Computed values

Within PET-OMat-S (machine-learned potential), Pd3Pt3Ge8 in P2/m, #10 (P2/m order with 0% unlike pairs) is found to have an energy difference ΔE with respect to the P2/m arrangement having 100% dissimilar-atom pairs of 3.960 meV/atom.